Simulation summary

Cl2 adsorbed on Si(111), with one H on each top Si atom, coverage 0.87 per nm², reacted: split into 2 × Cl (on Si), 1 Cl-Cl bond opened / rev-vdW-DF2//r²SCAN+rVV10 (remark: not checked against measurements; other products may be lower) / adsorption energy of the reacted state relative to the gas-phase molecule (negative if exothermic): -2.36 eV
trimethylsiloxy-functionalized α-cristobalite SiO2(101) (2.4 OSiMe3 and 2.4 OH per nm²) with adsorbed XeF2, coverage 0.61 per nm², reacted: split into Xe (unbound), F (on Si) and CH3F (with CH3 from the surface, unbound), 2 Xe-F bonds opened / HSE06-D3//r²SCAN+rVV10 (remark: not checked against measurements; one of several forms of this termination; other products may be lower) / adsorption energy of the reacted state relative to the gas-phase molecule (negative if exothermic): -5.52 eV
SiH2(NHtBu)2 adsorbed on TiN(111), with a full layer of O in the places of the next N, coverage 0.68 per nm², reacted: its Si on 1 O, rearranged, and in the adsorbate 1 Si-H bond opened and 1 N-H bond formed / r²SCAN+rVV10 (remark: not checked against measurements; an idealized termination; other products may be lower) / adsorption energy of the reacted state relative to the gas-phase molecule (negative if exothermic): -2.54 eV